Calculated properties

With optB86b-vdW, we obtain for hexagonal WTaSe2Te2 in P-6m2, no. 187 (-0.8% uniaxial strain along [1-100]) a density of states within about 0.2 eV of the Fermi energy of 0.562 states/eV per atom, an elastic strain energy of 0.636 meV per atom and a uniaxial tensile stress (negative in compression) of -1.044 GPa.
With DFT (PBE), we obtain for SnP3 in R-3m (at 2 GPa) a density of states within about 0.2 eV of the Fermi energy of 0.234 states/eV per atom.
With DFT (PBE), we obtain for monoclinic Co3NiGeSi3 in Pm, no. 6 a density of states within about 0.2 eV of the Fermi energy of 0.404 states/eV per atom.
Calculations on rock-salt HfN with PW91 yield a density of states within about 0.2 eV of the Fermi energy of 0.299 states/eV per atom and an average v_F of 11.04 10⁵ m/s.